{"compound": "ordered Ga0.5Al1.5NAs", "space_group": "P3m1", "system": "neutral point defect v_N (next to 4 Al), 32-site supercell", "method": "mBEEF", "average DOS within approximately ±0.4 eV of the Fermi level [states/eV per atom]": 0.165}